Calculated properties

When Y- and Ta-codoped o-Hf₀.₅Zr₀.₅O₂ (Pca2₁), Y at 6.25% and Ta at 6.25% of the cation sublattice (film orientation (001), biaxial strain +2%, one Hf₁₄Zr₁₄Y₂Ta₂O₆₄ SQS, switching path: uniform, polar ↔ spacer layer swap) is calculated with r²SCAN+rVV10 (remark: not checked against measurements; the path passes a structure below both polar states), the activation barrier for ferroelectric switching is 12.3 meV per formula unit. When the reaction O-H* + O-Mn(EtCp)* → (O)2Mn* + EtCpH (later ligand exchange; following O-H* + Mn(EtCp)2 → O-Mn(EtCp)* + EtCpH; the grafted Mn is bonded to one O and one OH of the surface) on amorphous SiO₂ with 4.1 OH groups per square nanometer (in-plane supercell area 1.45 nm²) is calculated with transition-state theory on RPBE//r²SCAN+rVV10 (remark: r2SCAN+rVV10 missed its lab check on barriers; one patch of a glass that a learned potential made; the products lie above the transition state; the reference surface isn't in its lowest form), the log10 k (s⁻¹) for barrier crossing from the initial state of the path, 100 °C is 6.1, the log10 k (s⁻¹) for barrier crossing from the initial state of the path, 200 °C is 7.4, the log10 k (s⁻¹) for barrier crossing from the initial state of the path, 300 °C is 8.2 and the log10 k (s⁻¹) for barrier crossing from the initial state of the path, 400 °C is 8.8.